DFT results

Within GGA-PBE, Hf2GeSi3N8 [Cm] (remark: doubtful) is found to have a ΔHf of -0.70 eV atom⁻¹.
Within PET-OMAD-S (machine-learned potential), an atomically thin sheet of MoReS4 [Cm] (thickness 1 layer) (remark: doubtful: it includes the strain energy of another functional's geometry) is found to have a ΔHf of -0.68 eV atom⁻¹.